First-principles data

PET-MAD, in a cluster expansion on structures that the potential relaxed and DFT didn't run on Pt5Bi4Te2 (P-3m1), pair: Bi Te (remark: or higher) finished: complete disordering temperature (MLIP-based cluster expansion) = 4000 K
PET-MAD, in a cluster expansion on structures that the potential relaxed and DFT didn't run on Ti6PdSb2 (P-62m, No. 189), pair: Pd Sb (remark: or higher) finished: complete disordering temperature (MLIP-based cluster expansion) = 4000 K